| crystal | symmetry | method | result |
|---|---|---|---|
| CGaMnMo | P$\bar{6}$m2, #187 | r²SCAN | occupation n_4d per Mo atom 5.2; Mo 4d-band center vs. E$_F$ (occupied states) -3.68 eV; occupation n_3d per Mn atom 5.6; Mn 3d-band center vs. E$_F$ (occupied states) -3.12 eV; occupation n_4s per Ga atom 1.1; Ga 4s-band center vs. E$_F$ (occupied states) -7.01 eV |
| Ba$_2$Ge$_6$Pd | P$\bar{3}$m1, #164 | r²SCAN | unscreened Drude plasma frequency ħω_p 3.30 eV; lowest bare plasma energy over all polarisations 3.08 eV; lowest plasmon energy 12.49 eV; percentage of solar radiation absorbed by an opaque slab 48 %; VLT (10 nm film) 27 %; width of the hyperbolic region 0.00 eV |